Relaxed structures from a DFT study of Be on Si's site next to O on C's site in SiC (P63mc)

They can include metastable forms and reference structures, such as a clean host or a free molecule. Learned potentials proposed many of the starting structures, and made any amorphous part.

A periodic cell (BeC79OSi79), relaxed in HSE06:
160
Lattice="-6.1457 10.6446 0 7.6821 -2.6612 -10.0564 -12.2914 -5.3223 0" pbc="T T T"
Si 0.042 -5.296 -10.055
Si -6.153 -0.013 -10.054
Si 0.007 -0.01 -10.055
Si -3.072 -0.023 -10.05
Be -3.072 5.676 -9.928
C -6.146 -5.318 -8.168
C -3.072 -5.322 -8.169
C -7.684 -2.658 -8.17
C -4.611 -2.663 -8.169
C -1.537 -2.661 -8.17
C 1.535 -2.652 -8.168
C 4.609 -2.652 -8.168
C -9.217 0.002 -8.172
C -6.141 0.001 -8.17
C -3.074 -0.004 -8.168
C -0.004 0.006 -8.172
C 3.071 0.006 -8.17
C -10.752 2.664 -8.171
C -7.674 2.665 -8.175
C -4.583 2.676 -8.204
C -1.564 2.677 -8.205
C 1.529 2.668 -8.176
C -6.145 5.326 -8.17
C -3.073 5.339 -8.169
C -0.001 5.327 -8.172
Si -6.139 1.779 -7.553
Si -0.007 1.781 -7.554
Si -4.582 4.47 -7.566
Si -1.565 4.471 -7.566
Si -4.61 -6.209 -7.545
Si -6.148 -3.548 -7.539
Si -3.073 -3.549 -7.54
Si 0.005 -3.545 -7.542
Si -7.684 -0.884 -7.54
Si -4.61 -0.894 -7.533
Si -1.535 -0.89 -7.539
Si 1.536 -0.886 -7.542
Si 4.607 -0.886 -7.543
Si -9.217 1.776 -7.546
Si -3.073 1.77 -7.544
Si 3.068 1.778 -7.543
Si -7.676 4.442 -7.545
Si 1.529 4.444 -7.545
Si -3.074 7.087 -7.546
Si -0.006 7.1 -7.546
C -9.221 -3.544 -5.651
C -10.755 -0.884 -5.653
C -7.681 -0.885 -5.65
C -12.293 1.775 -5.651
C -9.216 1.774 -5.653
C -6.138 1.775 -5.662
C -3.075 1.774 -5.658
C -0.009 1.78 -5.662
C -4.614 4.433 -5.659
C -1.537 4.433 -5.66
C -7.683 -6.206 -5.645
C -6.146 -3.549 -5.644
C -3.075 -3.55 -5.644
C -4.609 -0.896 -5.638
C -1.538 -0.887 -5.65
C 1.534 -0.881 -5.649
C -10.756 4.434 -5.648
C -7.684 4.436 -5.648
C -6.147 7.099 -5.649
C -3.075 7.105 -5.645
Si -6.146 -5.324 -5.035
Si -7.683 -2.658 -5.023
Si -4.609 -2.671 -5.011
Si -1.536 -2.659 -5.023
Si -9.218 -0.001 -5.03
Si -6.143 -0.001 -5.025
Si -3.073 -0.001 -5.022
Si -0.003 0.004 -5.03
Si 3.071 0.004 -5.029
Si -10.756 2.656 -5.034
Si -7.678 2.659 -5.035
Si -4.608 2.668 -5.032
Si -1.54 2.668 -5.032
Si 1.533 2.665 -5.033
Si -9.219 5.32 -5.035
Si -6.142 5.323 -5.034
Si -3.075 5.324 -5.041
Si -0.005 5.32 -5.035
Si -4.609 7.987 -5.028
Si -1.54 7.983 -5.032
C -9.215 -5.322 -3.141
C -10.757 -2.663 -3.146
C -7.677 -2.661 -3.14
C -4.609 -2.688 -3.1
C -12.294 -0.004 -3.145
C -9.217 -0.005 -3.143
C -6.14 -0.006 -3.145
C -3.077 -0.004 -3.143
C -0.001 0.001 -3.144
C -13.828 2.658 -3.143
C -10.754 2.652 -3.145
C -7.678 2.655 -3.148
C -4.61 2.661 -3.145
C -1.54 2.659 -3.146
C -12.288 5.313 -3.127
C -9.221 5.313 -3.128
C -6.15 5.323 -3.144
C -3.076 5.321 -3.147
C -7.688 7.986 -3.139
C -4.611 7.986 -3.141
Si -10.754 6.183 -2.564
Si -10.755 -4.435 -2.515
Si -7.684 -4.428 -2.52
Si -12.294 -1.778 -2.515
Si -9.216 -1.779 -2.51
Si -6.141 -1.774 -2.466
Si -3.076 -1.773 -2.465
Si -13.831 0.88 -2.517
Si -10.755 0.875 -2.516
Si -7.676 0.878 -2.512
Si -4.608 0.885 -2.509
Si -1.54 0.885 -2.51
Si -15.365 3.547 -2.514
Si -12.292 3.527 -2.519
Si -9.214 3.527 -2.521
Si -6.143 3.547 -2.516
Si -3.074 3.548 -2.515
Si -7.679 6.218 -2.521
Si -4.61 6.211 -2.518
Si -6.149 8.871 -2.509
O -10.756 5.941 -0.726
C -10.741 -4.436 -0.623
C -12.29 -1.776 -0.622
C -9.215 -1.784 -0.62
C -6.143 -1.763 -0.615
C -13.831 0.883 -0.624
C -10.755 0.877 -0.623
C -7.685 0.892 -0.622
C -4.609 0.894 -0.621
C -1.53 0.896 -0.62
C -15.358 3.548 -0.621
C -12.286 3.533 -0.625
C -9.223 3.537 -0.627
C -6.15 3.553 -0.623
C -3.074 3.551 -0.623
C -13.784 6.215 -0.63
C -7.724 6.218 -0.631
C -4.621 6.212 -0.624
C -9.219 8.884 -0.615
C -6.147 8.866 -0.62
Si -10.75 -2.661 0
Si -12.294 -0.007 0
Si -9.213 -0.009 -0.001
Si -6.144 -0.015 -0.005
Si -3.07 -0.013 -0.006
Si 0.001 -0.001 -0.003
Si -4.61 2.66 -0.001
Si -1.536 2.662 0
Si -15.351 5.323 -0.001
Si -12.321 5.273 -0.004
Si -9.189 5.276 -0.005
Si -6.159 5.325 -0.002
Si -3.081 5.32 0
Si -7.723 8.013 0
Si -4.615 7.988 -0.001

A periodic cell (BeC79OSi79), relaxed in DD-r2SCAN (15.1% exact exchange):
160
Lattice="-6.1389 10.6329 0 7.6736 -2.6582 -10.0476 -12.2778 -5.3164 0" pbc="T T T"
Si 0.042 -5.291 -10.046
Si -4.606 -2.665 -10.046
Si -6.146 -0.013 -10.044
Si -3.069 -0.023 -10.04
Si 0.007 -0.01 -10.045
Be -3.068 5.669 -9.92
C -6.139 -5.313 -8.161
C -3.069 -5.316 -8.161
C -7.676 -2.655 -8.162
C -4.605 -2.66 -8.161
C -1.536 -2.659 -8.162
C 1.533 -2.649 -8.161
C 4.604 -2.649 -8.161
C -9.207 0.002 -8.164
C -6.135 0 -8.162
C -3.071 -0.005 -8.161
C -0.004 0.005 -8.164
C 3.068 0.006 -8.162
C -10.74 2.66 -8.164
C -7.666 2.662 -8.167
C -4.578 2.672 -8.197
C -1.562 2.674 -8.198
C 1.527 2.665 -8.168
C -6.138 5.32 -8.162
C -3.07 5.332 -8.16
C -0.002 5.321 -8.164
Si -4.577 4.465 -7.558
Si -1.563 4.466 -7.559
Si -4.605 -6.202 -7.537
Si -6.141 -3.544 -7.532
Si -3.069 -3.545 -7.532
Si 0.005 -3.541 -7.535
Si -7.676 -0.884 -7.532
Si -4.605 -0.894 -7.526
Si -1.533 -0.89 -7.532
Si 1.535 -0.886 -7.535
Si 4.602 -0.886 -7.536
Si -9.207 1.774 -7.538
Si -6.133 1.776 -7.545
Si -3.07 1.768 -7.537
Si -0.007 1.779 -7.546
Si 3.065 1.775 -7.535
Si -7.667 4.437 -7.537
Si 1.527 4.439 -7.538
Si -3.07 7.078 -7.538
Si -0.006 7.092 -7.539
C -6.131 1.773 -5.656
C -3.072 1.772 -5.652
C -0.009 1.778 -5.656
C -4.609 4.428 -5.653
C -1.535 4.428 -5.654
C -7.674 -6.199 -5.639
C -9.211 -3.54 -5.645
C -6.14 -3.545 -5.638
C -3.071 -3.546 -5.638
C -10.744 -0.884 -5.648
C -7.672 -0.885 -5.644
C -4.604 -0.896 -5.633
C -1.537 -0.886 -5.644
C 1.533 -0.88 -5.644
C -12.28 1.773 -5.646
C -9.206 1.772 -5.647
C -10.744 4.429 -5.643
C -7.675 4.431 -5.643
C -6.14 7.091 -5.643
C -3.072 7.097 -5.639
Si -6.139 -5.318 -5.03
Si -7.674 -2.655 -5.018
Si -4.604 -2.668 -5.006
Si -1.534 -2.657 -5.017
Si -9.208 -0.002 -5.024
Si -6.136 -0.002 -5.019
Si -3.069 -0.001 -5.016
Si -0.003 0.003 -5.025
Si 3.067 0.004 -5.024
Si -10.744 2.652 -5.029
Si -7.669 2.656 -5.03
Si -4.603 2.665 -5.027
Si -1.538 2.665 -5.027
Si 1.531 2.662 -5.028
Si -9.209 5.314 -5.03
Si -6.135 5.317 -5.028
Si -3.071 5.318 -5.035
Si -0.005 5.313 -5.03
Si -4.604 7.978 -5.023
Si -1.538 7.974 -5.026
C -9.205 -5.317 -3.138
C -10.745 -2.66 -3.143
C -7.669 -2.659 -3.137
C -4.604 -2.685 -3.096
C -12.28 -0.004 -3.142
C -9.207 -0.005 -3.14
C -6.134 -0.006 -3.141
C -3.073 -0.004 -3.139
C -0.001 0.001 -3.14
C -10.742 2.649 -3.141
C -13.813 2.655 -3.139
C -7.67 2.652 -3.144
C -4.605 2.658 -3.142
C -1.538 2.656 -3.142
C -12.273 5.308 -3.124
C -9.212 5.308 -3.124
C -6.143 5.317 -3.14
C -3.073 5.315 -3.144
C -7.679 7.976 -3.136
C -4.606 7.977 -3.138
Si -10.742 6.176 -2.561
Si -10.743 -4.431 -2.512
Si -7.674 -4.423 -2.517
Si -12.28 -1.776 -2.512
Si -9.206 -1.778 -2.507
Si -6.135 -1.773 -2.463
Si -3.072 -1.771 -2.462
Si -13.816 0.88 -2.514
Si -10.743 0.874 -2.513
Si -7.668 0.877 -2.509
Si -4.603 0.884 -2.506
Si -1.538 0.884 -2.507
Si -15.348 3.542 -2.511
Si -12.278 3.524 -2.516
Si -9.204 3.523 -2.518
Si -6.136 3.543 -2.513
Si -3.071 3.544 -2.512
Si -7.671 6.211 -2.518
Si -4.605 6.204 -2.514
Si -6.142 8.861 -2.506
O -10.744 5.932 -0.726
C -10.729 -4.432 -0.622
C -12.276 -1.774 -0.621
C -9.205 -1.782 -0.619
C -6.138 -1.76 -0.615
C -13.816 0.882 -0.622
C -10.744 0.877 -0.622
C -7.677 0.891 -0.621
C -4.604 0.893 -0.62
C -1.527 0.895 -0.619
C -15.341 3.544 -0.62
C -12.272 3.53 -0.624
C -9.213 3.533 -0.625
C -6.143 3.548 -0.622
C -3.071 3.547 -0.621
C -13.768 6.207 -0.629
C -7.716 6.21 -0.629
C -4.616 6.205 -0.623
C -9.207 8.875 -0.615
C -6.139 8.856 -0.618
Si -10.738 -2.658 0.001
Si -9.203 -0.009 0
Si -6.138 -0.015 -0.005
Si -3.067 -0.013 -0.005
Si 0.002 -0.002 -0.002
Si -4.604 2.656 0
Si -1.535 2.659 0.001
Si -15.335 5.317 0
Si -12.307 5.267 -0.003
Si -9.178 5.27 -0.003
Si -6.151 5.319 -0.001
Si -3.078 5.314 0.001
Si -7.714 8.003 0.001
Si -4.61 7.978 0

A periodic cell (BeC79OSi79), relaxed in r2SCAN:
160
Lattice="-6.1558 10.6621 0 7.6947 -2.6655 -10.0771 -12.3115 -5.3311 0" pbc="T T T"
Si 0.043 -5.305 -10.075
Si -4.619 -2.672 -10.076
Si -6.163 -0.013 -10.073
Si -3.077 -0.022 -10.069
Si 0.007 -0.01 -10.074
Si -0.041 5.36 -10.076
Be -3.077 5.683 -9.95
C -6.156 -5.327 -8.185
C -3.077 -5.331 -8.185
C -7.697 -2.662 -8.186
C -4.618 -2.667 -8.185
C -1.54 -2.666 -8.186
C 1.538 -2.657 -8.185
C 4.617 -2.657 -8.185
C -9.233 0.002 -8.188
C -6.152 0 -8.186
C -3.079 -0.005 -8.185
C -0.004 0.005 -8.188
C 3.076 0.006 -8.186
C -10.77 2.668 -8.188
C -7.687 2.669 -8.191
C -4.591 2.68 -8.221
C -1.566 2.681 -8.221
C 1.531 2.672 -8.192
C -6.154 5.334 -8.187
C -3.078 5.347 -8.185
C -0.002 5.336 -8.188
Si -4.617 -6.219 -7.56
Si -6.158 -3.554 -7.554
Si -3.078 -3.555 -7.555
Si 0.005 -3.551 -7.557
Si -7.697 -0.887 -7.554
Si -1.538 -0.892 -7.554
Si 1.539 -0.888 -7.557
Si 4.615 -0.889 -7.558
Si -9.233 1.779 -7.56
Si -6.15 1.781 -7.567
Si -3.079 1.773 -7.559
Si -0.006 1.783 -7.568
Si 3.073 1.78 -7.557
Si -7.688 4.449 -7.56
Si -4.589 4.477 -7.581
Si -1.568 4.478 -7.581
Si 1.531 4.451 -7.56
Si -3.079 7.097 -7.561
Si -0.006 7.112 -7.561
Si -4.618 -0.896 -7.548
C -7.695 -6.216 -5.656
C -9.236 -3.55 -5.662
C -6.157 -3.555 -5.655
C -3.08 -3.556 -5.655
C -10.773 -0.886 -5.665
C -7.693 -0.887 -5.661
C -1.541 -0.889 -5.661
C 1.537 -0.883 -5.66
C -12.313 1.777 -5.662
C -9.231 1.777 -5.664
C -6.148 1.778 -5.673
C -3.08 1.777 -5.669
C -0.009 1.782 -5.673
C -10.774 4.441 -5.66
C -7.696 4.443 -5.66
C -4.621 4.44 -5.67
C -1.539 4.44 -5.671
C -6.157 7.11 -5.66
C -3.08 7.116 -5.656
C -4.616 -0.898 -5.65
Si -6.156 -5.333 -5.045
Si -7.695 -2.662 -5.032
Si -4.617 -2.675 -5.021
Si -1.538 -2.664 -5.032
Si -9.234 -0.002 -5.039
Si -6.153 -0.002 -5.033
Si -3.078 -0.001 -5.031
Si -0.002 0.003 -5.04
Si 3.076 0.004 -5.039
Si -10.774 2.66 -5.044
Si -7.691 2.664 -5.044
Si -4.615 2.672 -5.041
Si -1.543 2.672 -5.042
Si 1.535 2.669 -5.042
Si -9.234 5.329 -5.046
Si -6.152 5.332 -5.043
Si -3.08 5.332 -5.05
Si -0.005 5.328 -5.044
Si -4.616 8 -5.037
Si -1.542 7.995 -5.041
C -10.774 -2.667 -3.152
C -12.314 -0.004 -3.151
C -6.151 -0.006 -3.15
C -10.772 2.657 -3.15
C -7.691 2.659 -3.154
C -4.618 2.665 -3.152
C -1.542 2.663 -3.152
C -3.081 5.33 -3.153
C -9.23 -5.331 -3.147
C -7.69 -2.666 -3.146
C -4.617 -2.692 -3.106
C -9.232 -0.005 -3.149
C -3.082 -0.005 -3.149
C -0.001 0.001 -3.15
C -13.851 2.662 -3.148
C -12.307 5.322 -3.133
C -9.237 5.322 -3.134
C -6.16 5.331 -3.149
C -7.7 7.998 -3.145
C -4.618 7.999 -3.147
Si -10.772 6.194 -2.571
Si -10.773 -4.443 -2.52
Si -7.695 -4.436 -2.524
Si -12.314 -1.781 -2.519
Si -9.231 -1.782 -2.514
Si -6.152 -1.778 -2.469
Si -3.08 -1.776 -2.469
Si -13.853 0.882 -2.522
Si -10.772 0.876 -2.52
Si -7.689 0.879 -2.516
Si -4.616 0.887 -2.514
Si -1.543 0.886 -2.515
Si -12.312 3.534 -2.523
Si -9.229 3.533 -2.525
Si -15.39 3.552 -2.518
Si -6.153 3.553 -2.52
Si -3.079 3.553 -2.52
Si -7.692 6.228 -2.525
Si -4.618 6.221 -2.522
Si -6.158 8.885 -2.513
O -10.773 5.954 -0.726
C -10.759 -4.444 -0.624
C -12.31 -1.779 -0.623
C -9.23 -1.787 -0.621
C -6.154 -1.766 -0.617
C -13.854 0.884 -0.624
C -10.773 0.879 -0.624
C -7.698 0.894 -0.623
C -4.616 0.895 -0.622
C -1.532 0.898 -0.621
C -12.306 3.54 -0.626
C -9.238 3.543 -0.627
C -15.384 3.554 -0.622
C -6.16 3.558 -0.624
C -3.079 3.556 -0.623
C -13.807 6.225 -0.631
C -7.736 6.228 -0.631
C -4.628 6.222 -0.625
C -9.233 8.898 -0.617
C -6.156 8.881 -0.62
Si -10.768 -2.665 0.001
Si -9.229 -0.009 0
Si -6.154 -0.016 -0.004
Si -3.075 -0.013 -0.005
Si 0.001 -0.002 -0.002
Si -4.617 2.663 0
Si -1.539 2.666 0.001
Si -15.378 5.331 0
Si -12.344 5.281 -0.001
Si -9.201 5.284 -0.002
Si -6.168 5.333 -0.001
Si -3.086 5.329 0.001
Si -4.623 8 0
